Simulation summary

* F6ScTl [No. 148]: optB88-vdW (remark: doubtful: it includes the strain energy of another functional's geometry) heat of formation -3.04 eV atom⁻¹
* CsRhS2 [No. 160]: BEEF-vdW heat of formation -0.72 eV atom⁻¹
* Co3NiRu3 [No. 160]: GGA-PBEsol heat of formation 0.18 eV atom⁻¹
* Ba2O5Sc2 [No. 14]: GGA-PBEsol heat of formation -3.10 eV atom⁻¹
* Lu2SiSe [R-3m]: GGA-PBEsol heat of formation -1.24 eV atom⁻¹
* Ge3Sc4Si [No. 2], P-1 order with 25% unlike pairs: GGA-PBEsol heat of formation -0.90 eV atom⁻¹
* BiRbS2 [No. 166]: RPA@r2SCAN (remark: doubtful: it includes the strain energy of another functional's geometry) heat of formation -0.97 eV atom⁻¹
* Al7PSb6 [I-4m2]: MS0 heat of formation -0.30 eV atom⁻¹
* HfSnO4 [P4/nmm]: WC (remark: doubtful: it includes the strain energy of another functional's geometry) heat of formation -2.55 eV atom⁻¹
* AsNa2PSi [No. 46]: HSE heat of formation -0.45 eV atom⁻¹
* Br4HgNa2 [No. 65]: PET-OMat-S (machine-learned potential) heat of formation -1.21 eV atom⁻¹
* AgCo8 [No. 139]: r²SCAN (remark: doubtful: it includes the strain energy of another functional's geometry) heat of formation 0.15 eV atom⁻¹
* Hf2NbSe2Te4 [No. 156]: GGA-PBEsol (remark: doubtful: it includes the strain energy of another functional's geometry) heat of formation -0.65 eV atom⁻¹
* PtS4Sn [No. 28]: HSE heat of formation -0.45 eV atom⁻¹
* PtNi3SiGe [P-6m2]: GGA-PBEsol heat of formation -0.36 eV atom⁻¹
* Al5CoRh4 [No. 123]: SevenNet-0 (machine-learned potential) heat of formation -1.01 eV atom⁻¹